A Zn atom (bonded to 4 O at 1.95 to 2.07 Å) in low-density non-crystalline InGaZnO4 (mass density 4.75 g/cm³) (sample 3, generated by quenching, no defect introduced) was studied in LAK on r2SCAN geometries (remark: such values missed their lab check; a learned potential made the glass), where its zinc-67 quadrupolar coupling C_Q equals 19.0 MHz.